DFT results

formula, space group, method, V/N [Å^3/atom]
IrAg7, "Fm-3m, No. 225", HSE, 17